Computed values

Formula, Case, Functional, Remark, Electron transfer between the layers (positive when the upper layer gains electrons) [×10¹² cm⁻²]
"double-layer MoSSe with AbA BcB stacking order and S-terminated outer surfaces (planes S, Mo, Se, Se, Mo, S)", "anion sites in capitals, lowest plane first, at a biaxial strain of +4%", r2SCAN+rVV10, not checked against measurements, 1.55